LiVOsSn in #216 by HSE => theoretical band gap 0.85 eV
Y$_{2}$ZnGa$_{3}$ in #156, (11$\bar{2}$0) face, film thickness 6.5 Å by HSE => theoretical band gap 0.00 eV